Calculated properties

[DFT (LDA)] GeSnO2I2 (P4mm), lattice fixed to that of GeSnO2Br2: electronic density of states near the Fermi level (within about 0.2 eV) = 0.520 states/eV per atom
[optPBE-vdW] Ga3Co2Zr3 (P-62m), sheared by +4.5% between the [1-100] and [0001] axes: electronic density of states near the Fermi level (within about 0.2 eV) = 0.583 states/eV per atom
[WC] TiMnPtTl (F-43m) (remark: doubtful): electronic density of states near the Fermi level (within about 0.2 eV) = 1.279 states/eV per atom, average Fermi velocity = 2.309 10⁵ m/s, spin polarization around the Fermi energy = -55.36 %, maximum local spin moment = 3.293 μ_B
[DFT (PBEsol)] Pb5CoGd (P4/mmm): electronic density of states near the Fermi level (within about 0.2 eV) = 0.703 states/eV per atom, spin polarization around the Fermi energy = -23.11 %, Hill-averaged shear modulus G_H = 14.95 GPa, Young's modulus E in the Hill approximation = 41.43 GPa, elastic stiffness coefficient c11 = 79.00 GPa, elastic stiffness coefficient c12 = 53.36 GPa
[DFT (PBEsol)] Ti3Sn2N5 (C2/m), -3% biaxial strain in the (010) plane, other dimensions held: electronic density of states near the Fermi level (within about 0.2 eV) = 0.450 states/eV per atom, strain energy E_s = 21.13 meV/atom, mean in-plane stress (negative in compression) = -9.461 GPa
[MS-B86bl] MnPtPdTe6 (P312): electronic density of states near the Fermi level (within about 0.2 eV) = 0.373 states/eV per atom, spin polarization around the Fermi energy = 18.57 %, maximum local spin moment = 3.197 μ_B
[DFT (PBEsol)] Zn2Cr4CS (P-3m1) (remark: not the ground state): electronic density of states near the Fermi level (within about 0.2 eV) = 0.879 states/eV per atom, spin polarization around the Fermi energy = 16.40 %, Hill-averaged shear modulus G_H = 103.6 GPa, Young's modulus E in the Hill approximation = 258.5 GPa, elastic stiffness coefficient c11 = 290.1 GPa, elastic stiffness coefficient c12 = 61.55 GPa
[BEEF-vdW] TaNbPd4 (Cmmm), +2% biaxial strain in the (001) plane, other dimensions held: electronic density of states near the Fermi level (within about 0.2 eV) = 0.722 states/eV per atom
[vdW-DF] Ta2PtTe6 (C2/m), pressurized to 1 GPa: electronic density of states near the Fermi level (within about 0.2 eV) = 0.444 states/eV per atom
[DFT (LDA)] LaFe2Ge (P63/mmc): electronic density of states near the Fermi level (within about 0.2 eV) = 0.816 states/eV per atom, spin polarization around the Fermi energy = -10.47 %, maximum local spin moment = 1.430 μ_B
[AM05] PbPd7As2 (I4/mmm) (remark: doubtful): electronic density of states near the Fermi level (within about 0.2 eV) = 0.458 states/eV per atom
[BLYP] ZnZrMg (P4/nmm), sheared by +4.5% between the [100] and [001] axes: electronic density of states near the Fermi level (within about 0.2 eV) = 0.617 states/eV per atom, strain energy E_s = 5.498 meV/atom, shearing stress (τ) = 1.910 GPa
[AM05] Fe3Mn (P63/mmc): electronic density of states near the Fermi level (within about 0.2 eV) = 1.180 states/eV per atom, maximum local spin moment = 0.000 μ_B
[DFT (PBEsol)] RuWV4 (P4/mmm): electronic density of states near the Fermi level (within about 0.2 eV) = 0.572 states/eV per atom
[DFT (PBEsol)] MnNiAl2 (P4/mmm): electronic density of states near the Fermi level (within about 0.2 eV) = 0.449 states/eV per atom, average Fermi velocity = 4.330 10⁵ m/s, spin polarization around the Fermi energy = -26.82 %, maximum local spin moment = 2.126 μ_B
[r2SCAN+rVV10] Zr4N3 (Cmmm), +2.4% biaxial strain in the (001) plane: electronic density of states near the Fermi level (within about 0.2 eV) = 0.430 states/eV per atom
[SOGGA] Zr2VSb (P4/mmm), on the lattice of Zr2NbSb: electronic density of states near the Fermi level (within about 0.2 eV) = 0.804 states/eV per atom, average Fermi velocity = 2.997 10⁵ m/s
[DFT (r2SCAN)] Mg4Pt2GaSn (P-6m2), +1% uniaxial strain along [1-100], other dimensions held: electronic density of states near the Fermi level (within about 0.2 eV) = 0.170 states/eV per atom, strain energy E_s = 1.085 meV/atom, applied uniaxial stress (σ > 0 for tension) = 1.795 GPa
[rMS-RPBEl] VTaS2Se2 (R3m), lattice fixed to that of TaMoS2Se2: electronic density of states near the Fermi level (within about 0.2 eV) = 0.468 states/eV per atom, spin polarization around the Fermi energy = 1.53 %, maximum local spin moment = 1.060 μ_B
[r2SCAN+rVV10] CuNiSrSi (P63mc): electronic density of states near the Fermi level (within about 0.2 eV) = 0.409 states/eV per atom
[AM05] AlNi2CaSi (I-4m2), lattice fixed to that of CaNi2AlGa: electronic density of states near the Fermi level (within about 0.2 eV) = 0.585 states/eV per atom
[DFT (r2SCAN)] Al4FeSc2Si2 (I4/mmm): electronic density of states near the Fermi level (within about 0.2 eV) = 0.437 states/eV per atom, Hill-averaged shear modulus G_H = 64.40 GPa, Young's modulus E in the Hill approximation = 160.6 GPa, elastic stiffness coefficient c11 = 185.1 GPa, elastic stiffness coefficient c12 = 62.15 GPa, elastic stiffness coefficient c13 = 61.81 GPa
[MS2] VScCa2O6 (P4/mmm): electronic density of states near the Fermi level (within about 0.2 eV) = 0.083 states/eV per atom
[hybrid DFT (HSE06)] Al2Cr3MoC2 (P3m1), +1% equibiaxial strain in (10-10), other strain components zero: electronic density of states near the Fermi level (within about 0.2 eV) = 0.337 states/eV per atom, strain energy E_s = 3.644 meV/atom, mean in-plane stress (negative in compression) = 5.139 GPa